Calculated properties

Compound, Case, Theory, Greatest force pulling the Zn back [eV/Å], Rise of the Zn at the greatest force [Å], Angle of its flight from the normal (as the Zn comes clear) [degrees], Kinetic energy of its lateral motion (as the Zn comes clear) [eV], Kinetic energy of the slab (as the Zn comes clear) [eV], Largest displacement in the slab (as the Zn comes clear) [Å]
bare wurtzite ZnO(10-10), "recoil ejection of Zn from the surface, kick 25° from the outward normal at a random open azimuth to the Zn atom, which has 3 Zn-O bonds to the surface and lies 0.34 Å below the highest atom, 1.34 nm² cell at 0 K, one trajectory after a recoil of 9.671 eV", r²SCAN molecular dynamics, 4.26, 1.37, 47, 0.53, 1.34, 0.62